Calculated properties

A C dopant on a B site next to an O dopant on a N site in boron nitride in #216 (charge +1, spin 1/2, about C3v symmetry, nucleus: B with 4 N at 1.54 to 1.58 Å, 2.33 Å from the atom with the most spin, mean of 3 alike) was studied in PBEsol on HSE06 geometries, where its a_iso(¹¹B) equals 24.0 MHz, its A_dip(¹¹B) (A∥ = A_iso + 2A_dip) equals 2.38 MHz, its boron-11 quadrupole coupling constant (QCC) equals 0.53 MHz and its atomic spin population (Voronoi partitioning) equals 0.026 electrons.